Computed values

(001)-oriented polar orthorhombic Hf0.5Zr0.5O2 (space group Pca2_1) between short-circuited (110)-oriented molybdenum electrodes, 8 cation planes thick, ordered alloy, bcc Mo strained to fit the film, abrupt single-domain model, polarization counted from cubic fluorite, with 1/2 H added for each outermost cation at its top interface, polarized toward the top interface, planes counted from the interface that the polarization points away from / r2SCAN+rVV10 (remark: not checked against measurements) / out-of-plane polar displacement of cations relative to anions in cation layer 2 0.28 Å / out-of-plane polar displacement of cations relative to anions in cation layer 3 0.30 Å / out-of-plane polar displacement of cations relative to anions in cation layer 4 0.30 Å / out-of-plane polar displacement of cations relative to anions in cation layer 5 0.30 Å / out-of-plane polar displacement of cations relative to anions in cation layer 6 0.31 Å / out-of-plane polar displacement of cations relative to anions in cation layer 7 0.31 Å